DFT results

Calculations on an O atom (bonded to 2 In and 1 Zn; 3.27 Å from the defect) at interstitial H (charge -1; as a hydroxyl; nearest metals Zn at 2.2 Å, In at 2.4 Å, Zn at 2.5 Å, In at 2.6 Å and Zn at 2.6 Å) in amorphous indium zinc oxide with an atomic In:Zn ratio of 1:3 with LAK on r2SCAN geometries (remark: such values missed their lab check; a learned potential made the glass; it may ionize in a larger cell; metals trap two of the electrons, and in HSE06 such forms are almost never as stable as charge +1; includes a lasting rearrangement of the glass) yield a C_Q(¹⁷O) of 4.94 MHz.
Calculations on an O atom (bonded to 1 In, 1 Ga and 1 Zn at 1.88 to 2.06 Å) in non-crystalline In–Ga–Zn oxide with [In]:[Ga]:[Zn] = 3:1:1 (pristine structure from quench run 1) with HSE06 on r2SCAN geometries (remark: such values missed their lab check; a learned potential made the glass) yield a C_Q(¹⁷O) of 3.23 MHz.
Calculations on an O atom (bonded to 3 In and 1 Ga; 2.88 Å from the defect) at interstitial H (charge -1; as H on metal; nearest metals In at 1.8 Å, In at 2.0 Å, In at 2.9 Å, In at 3.0 Å and Ga at 3.0 Å) in non-crystalline In–Ga–Zn oxide with [In]:[Ga]:[Zn] = 4:1:1 with r2SCAN (remark: such values missed their lab check; a learned potential made the glass; usually not the lowest form at this charge) yield a C_Q(¹⁷O) of 2.75 MHz and an asymmetry parameter of the nuclear quadrupole interaction of 0.87.
With r2SCAN, we obtain for an O atom (bonded to 1 In and 3 Zn; 3.48 Å from the defect) at an O vacancy holding one H (charge -1; as H on metal; the missing O was bonded to 3 In and 1 Zn; nearest metals In at 1.7 Å, In at 2.1 Å, In at 2.5 Å, In at 2.7 Å and Zn at 3.7 Å) in non-crystalline In–Ga–Zn oxide with [In]:[Ga]:[Zn] = 3:1:2 (remark: such values missed their lab check; a learned potential made the glass; it may ionize in a larger cell; metals trap two of the electrons, and in HSE06 such forms are almost never as stable as charge +1) a C_Q(¹⁷O) of 2.44 MHz and an asymmetry parameter of the nuclear quadrupole interaction of 0.18.
Calculations on an O atom (bonded to 4 Zn; 3.74 Å from the defect) at an O vacancy holding two H (charge +2; as one H on metal and a hydroxyl; the missing O was bonded to 4 Zn; nearest metals Zn at 2.1 Å, Zn at 2.2 Å, Zn at 2.3 Å, Zn at 2.8 Å and Zn at 3.7 Å) in amorphous gallium zinc oxide with an atomic Ga:Zn ratio of 1:5 with HSE06 on r2SCAN geometries (remark: such values missed their lab check; a learned potential made the glass) yield a C_Q(¹⁷O) of -3.39 MHz.
With HSE06 on r2SCAN geometries, we obtain for an O atom (bonded to 3 In and 1 Ga; 3.74 Å from the defect) at an O vacancy (charge +2; the missing O was bonded to 2 In and 1 Zn; nearest metals In at 2.3 Å, In at 2.4 Å, Zn at 2.8 Å, In at 2.8 Å and In at 3.1 Å) in amorphous In-Ga-Zn oxide (In:Ga:Zn = 2:1:2) (remark: such values missed their lab check; a learned potential made the glass) a C_Q(¹⁷O) of -2.44 MHz.
With r2SCAN, we obtain for an O atom (bonded to 4 Zn; 3.40 Å from the defect) at an O vacancy (charge +2; the missing O was bonded to 1 Ga and 2 Zn; nearest metals Zn at 1.9 Å, Ga at 2.4 Å, Zn at 2.5 Å, Ga at 2.8 Å and Zn at 3.6 Å) in non-crystalline In–Ga–Zn oxide with [In]:[Ga]:[Zn] = 1:3:6 (remark: such values missed their lab check; a learned potential made the glass) a C_Q(¹⁷O) of -2.67 MHz and an asymmetry parameter of the nuclear quadrupole interaction of 0.37.
Calculations on an O atom (bonded to 2 In and 1 Ga; 2.68 Å from the defect) at an O vacancy holding one H (charge -1; as H on metal; the missing O was bonded to 1 In, 1 Ga and 2 Zn; nearest metals Zn at 2.1 Å, In at 2.3 Å, Zn at 2.3 Å, Ga at 2.5 Å and Ga at 3.4 Å) in non-crystalline In–Ga–Zn oxide with [In]:[Ga]:[Zn] = 1:1:2 with HSE06 on r2SCAN geometries (remark: such values missed their lab check; a learned potential made the glass; metals trap two of the electrons, and in HSE06 such forms are almost never as stable as charge +1; includes a lasting rearrangement of the glass) yield a C_Q(¹⁷O) of -5.39 MHz.
Calculations on an O atom (bonded to 1 In, 2 Ga and 1 Zn; 3.64 Å from the defect) at interstitial H (charge -1; as a hydroxyl; nearest metals Ga at 2.3 Å, In at 2.7 Å, Ga at 2.9 Å, In at 2.9 Å and Ga at 2.9 Å) in non-crystalline In–Ga–Zn oxide with [In]:[Ga]:[Zn] = 2:2:1 with HSE06 on r2SCAN geometries (remark: such values missed their lab check; a learned potential made the glass; metals trap two of the electrons, and in HSE06 such forms are almost never as stable as charge +1) yield a C_Q(¹⁷O) of 3.75 MHz.
Calculations on an O atom (bonded to 3 In; 3.72 Å from the defect) at an O vacancy (charge +2; the missing O was bonded to 2 In and 1 Ga; nearest metals In at 2.3 Å, Ga at 2.4 Å, In at 2.4 Å, In at 2.7 Å and Ga at 3.5 Å) in non-crystalline In–Ga–Zn oxide with [In]:[Ga]:[Zn] = 2:1:1 with r2SCAN (remark: such values missed their lab check; a learned potential made the glass; includes a lasting rearrangement of the glass) yield a C_Q(¹⁷O) of 3.76 MHz and an asymmetry parameter of the nuclear quadrupole interaction of 0.52.
Calculations on an O atom (of a hydroxyl; neighbours Ga at 1.84 Å (which has 4 O), Zn at 2.15 Å (4 O), In at 2.64 Å (5 O); H at 0.994 Å; 0.99 Å from the defect) at interstitial H (charge -1; as a hydroxyl; nearest metals Ga at 2.3 Å, Zn at 2.6 Å, Ga at 2.7 Å, Zn at 2.9 Å and Zn at 3.3 Å) in non-crystalline In–Ga–Zn oxide with [In]:[Ga]:[Zn] = 1:3:2 with LAK on r2SCAN geometries (remark: such values missed their lab check; a learned potential made the glass; metals trap two of the electrons, and in HSE06 such forms are almost never as stable as charge +1) yield a C_Q(¹⁷O) of 6.61 MHz and an asymmetry parameter of the nuclear quadrupole interaction of 0.70.
Calculations on an O atom (bonded to 2 In and 1 Ga; 3.48 Å from the defect) at an O vacancy (charge +2; the missing O was bonded to 2 In and 2 Zn; nearest metals Zn at 2.5 Å, Zn at 2.5 Å, In at 2.5 Å, In at 3.0 Å and Zn at 3.1 Å) in non-crystalline In–Ga–Zn oxide with [In]:[Ga]:[Zn] = 2:1:3 with r2SCAN (remark: such values missed their lab check; a learned potential made the glass) yield a C_Q(¹⁷O) of 5.29 MHz and an asymmetry parameter of the nuclear quadrupole interaction of 0.24.
With r2SCAN, we obtain for an O atom (bonded to 2 In, 1 Ga and 1 Zn; 3.41 Å from the defect) at an O vacancy (charge 0; the missing O was bonded to 3 In and 1 Ga; nearest metals In at 1.7 Å, Ga at 1.8 Å, In at 2.4 Å, In at 2.6 Å and Zn at 3.3 Å) in low-density non-crystalline InGaZnO4 (mass density 5.53 g/cm³) (remark: such values missed their lab check; a learned potential made the glass; the sign means little, as η is near 1) a C_Q(¹⁷O) of 1.51 MHz and an asymmetry parameter of the nuclear quadrupole interaction of 0.91.
Calculations on an O atom (neighbours Ga at 1.86 Å (which has 4 O), In at 2.06 Å (5 O), In at 2.17 Å (3 O); 3.22 Å from the defect) at an O vacancy (charge 0; the missing O was bonded to 3 In; nearest metals In at 1.4 Å, In at 2.1 Å, In at 2.2 Å, In at 3.2 Å and In at 3.6 Å) in non-crystalline In–Ga–Zn oxide with [In]:[Ga]:[Zn] = 10:1:1 with LAK on r2SCAN geometries (remark: such values missed their lab check; a learned potential made the glass) yield a C_Q(¹⁷O) of 5.63 MHz and an asymmetry parameter of the nuclear quadrupole interaction of 0.38.
Calculations on an O atom (bonded to 2 In and 1 Zn; 2.79 Å from the defect) at an O vacancy holding one H (charge +1; as H on metal; the missing O was bonded to 4 In; nearest metals In at 2.1 Å, In at 2.1 Å, In at 2.4 Å, In at 2.5 Å and In at 3.6 Å) in amorphous indium zinc oxide with an atomic In:Zn ratio of 1:1 with r2SCAN (remark: such values missed their lab check; a learned potential made the glass) yield a C_Q(¹⁷O) of 4.98 MHz and an asymmetry parameter of the nuclear quadrupole interaction of 0.27.
Calculations on an O atom (bonded to 2 In and 2 Ga; 3.09 Å from the defect) at an O vacancy (charge 0; the missing O was bonded to 1 In and 2 Ga; nearest metals Ga at 1.6 Å, In at 2.2 Å, Ga at 3.1 Å, Ga at 3.7 Å and In at 3.8 Å) in amorphous indium gallium oxide with an atomic In:Ga ratio of 1:1 with r2SCAN (remark: such values missed their lab check; a learned potential made the glass) yield a C_Q(¹⁷O) of 2.62 MHz and an asymmetry parameter of the nuclear quadrupole interaction of 0.59.
With r2SCAN, we obtain for an O atom (bonded to 3 Ga; 2.60 Å from the defect) at interstitial H (charge -1; as H on metal; nearest metals Ga at 1.5 Å, Zn at 1.7 Å, Ga at 2.9 Å, Ga at 3.3 Å and Ga at 3.4 Å) in non-crystalline In–Ga–Zn oxide with [In]:[Ga]:[Zn] = 1:4:1 (remark: such values missed their lab check; a learned potential made the glass; usually not the lowest form at this charge) a C_Q(¹⁷O) of 5.87 MHz and an asymmetry parameter of the nuclear quadrupole interaction of 0.42.
With HSE06 on r2SCAN geometries, we obtain for an O atom (bonded to 1 Ga and 3 Zn; 2.99 Å from the defect) at an O vacancy holding one H (charge -1; as H on metal; the missing O was bonded to 1 Ga and 3 Zn; nearest metals Ga at 1.7 Å, Zn at 2.0 Å, Zn at 2.5 Å, Zn at 2.6 Å and Zn at 3.3 Å) in non-crystalline In–Ga–Zn oxide with [In]:[Ga]:[Zn] = 1:1:4 (remark: such values missed their lab check; a learned potential made the glass; it may ionize in a larger cell; metals trap two of the electrons, and in HSE06 such forms are almost never as stable as charge +1; includes a lasting rearrangement of the glass) a C_Q(¹⁷O) of 2.99 MHz.
With HSE06 on r2SCAN geometries, we obtain for an O atom (neighbours Ga at 1.95 Å (which has 4 O), Ga at 1.98 Å (4 O), Zn at 2.00 Å (4 O), In at 2.06 Å (4 O); 2.88 Å from the defect) at an O vacancy holding one H (charge +1; as H on metal; the missing O was bonded to 2 In, 1 Ga and 1 Zn; nearest metals Ga at 1.9 Å, Zn at 2.5 Å, In at 2.7 Å, In at 3.1 Å and In at 3.6 Å) in amorphous In-Ga-Zn oxide (In:Ga:Zn = 3:2:1) (remark: such values missed their lab check; a learned potential made the glass) a C_Q(¹⁷O) of 1.00 MHz and an asymmetry parameter of the nuclear quadrupole interaction of 0.51.
Calculations on an O atom (bonded to 2 Ga and 1 Zn; 3.34 Å from the defect) at an O vacancy holding one H (charge +1; as H on metal; the missing O was bonded to 1 In, 2 Ga and 1 Zn; nearest metals Ga at 2.0 Å, Ga at 2.2 Å, Zn at 2.2 Å, In at 2.6 Å and Ga at 2.9 Å) in non-crystalline In–Ga–Zn oxide with [In]:[Ga]:[Zn] = 2:3:1 with r2SCAN (remark: such values missed their lab check; a learned potential made the glass; includes a lasting rearrangement of the glass) yield a C_Q(¹⁷O) of 4.98 MHz and an asymmetry parameter of the nuclear quadrupole interaction of 0.68.
With r2SCAN, we obtain for an O atom (neighbours Zn at 1.86 Å (which has 4 O), Zn at 1.88 Å (4 O), In at 2.05 Å (5 O); 2.45 Å from the defect) at interstitial H (charge -1; as H on metal; nearest metals In at 1.9 Å, In at 2.1 Å, In at 3.0 Å, Zn at 3.3 Å and Ga at 3.6 Å) in non-crystalline In–Ga–Zn oxide with [In]:[Ga]:[Zn] = 4:2:3 (remark: such values missed their lab check; a learned potential made the glass; usually not the lowest form at this charge) a C_Q(¹⁷O) of 5.12 MHz and an asymmetry parameter of the nuclear quadrupole interaction of 0.33.
With LAK on r2SCAN geometries, we obtain for an O atom (bonded to 2 Ga and 1 Zn; 2.24 Å from the defect) at an O vacancy holding one H (charge -1; as H on metal; the missing O was bonded to 2 Ga and 2 Zn; nearest metals Zn at 1.9 Å, Ga at 2.1 Å, Ga at 2.1 Å, Zn at 2.2 Å and Zn at 3.2 Å) in amorphous gallium zinc oxide with an atomic Ga:Zn ratio of 1:1 (remark: such values missed their lab check; a learned potential made the glass; metals trap two of the electrons, and in HSE06 such forms are almost never as stable as charge +1) a C_Q(¹⁷O) of 5.15 MHz.
Calculations on an O atom (bonded to 2 In and 1 Zn; 3.11 Å from the defect) at an O vacancy holding one H (charge -1; as H on metal; the missing O was bonded to 1 In, 1 Ga and 2 Zn; nearest metals Zn at 2.0 Å, In at 2.1 Å, Zn at 2.3 Å, Ga at 2.4 Å and Zn at 2.9 Å) in amorphous In-Ga-Zn oxide (In:Ga:Zn = 5:1:6) with LAK on r2SCAN geometries (remark: such values missed their lab check; a learned potential made the glass; it may ionize in a larger cell; metals trap two of the electrons, and in HSE06 such forms are almost never as stable as charge +1) yield a C_Q(¹⁷O) of 3.82 MHz.
Calculations on an O atom (bonded to 1 In and 2 Ga; 2.83 Å from the defect) at an O vacancy holding two H (charge 0; as two H on metals; the missing O was bonded to 1 In, 2 Ga and 1 Zn; nearest metals Zn at 1.9 Å, Ga at 2.0 Å, In at 2.2 Å, Ga at 3.0 Å and Ga at 3.2 Å) in non-crystalline In–Ga–Zn oxide with [In]:[Ga]:[Zn] = 1:2:1 with r2SCAN (remark: such values missed their lab check; a learned potential made the glass; includes a lasting rearrangement of the glass) yield a C_Q(¹⁷O) of 5.04 MHz and an asymmetry parameter of the nuclear quadrupole interaction of 0.26.